Computed values

compound; symmetry; case; functional; remark; total magnetic moment per atom [μB per atom]
tetragonal Co₂Ru₃; I4/mmm; uniaxial strain ε = -2.4% along [001]; HSEsol; doubtful; 1.2
trigonal Br₆CdCrK; P312; +1% (0001) biaxial strain; r²SCAN; -; 0.3
monoclinic PtS₆TiV; Cm; -; BEEF-vdW; -; 0.1
tetragonal CoNi₄; I4/m; [110], [001] shear strain component = +4.5%; GGA-PBEsol; -; 0.8